First-principles data

compound & method & energy from the start [eV] \\
\hline
Si: silicon with 1 Pd and 2 H added, and 1 Si removed, in charge state −1, structure 8c1053 & PBEsol & -0.99 \\